DFT results

With r2SCAN+U+rVV10, we obtain for Cs<sub>4</sub>CoCl<sub>6</sub> in Cc a main component V<sub>zz</sub> of the EFG tensor at Co of 1.06 ×10²¹ V/m², a (V<sub>xx</sub> − V<sub>yy</sub>)/V<sub>zz</sub> at the Co site of 0.30, a magnitude of the Co quadrupole coupling constant of 10.8 MHz and a highest zero-field quadrupole resonance frequency of the Co nuclei of 2.29 MHz.

Calculations on Tb2O3 in Ia-3 with DFT-r2SCAN yield a main component V<sub>zz</sub> of the EFG tensor at O of 1.38 ×10²¹ V/m², a (V<sub>xx</sub> − V<sub>yy</sub>)/V<sub>zz</sub> at the O site of 0.61, a magnitude of the O quadrupole coupling constant of 0.856 MHz and a highest zero-field quadrupole resonance frequency of the O nuclei of 0.242 MHz.

Calculations on Y<sub>6</sub>As<sub>5</sub>P in C2/m with DFT-r2SCAN yield a main component V<sub>zz</sub> of the EFG tensor at P of 0.01 ×10²¹ V/m².

Calculations on Cs4CdP2 in R-3m with r2SCAN+rVV10 yield a main component V<sub>zz</sub> of the EFG tensor at Cd of -33.4 ×10²¹ V/m², a (V<sub>xx</sub> − V<sub>yy</sub>)/V<sub>zz</sub> at the Cd site of 0.00, a main component V<sub>zz</sub> of the EFG tensor at P of 3.98 ×10²¹ V/m² and a (V<sub>xx</sub> − V<sub>yy</sub>)/V<sub>zz</sub> at the P site of 0.00.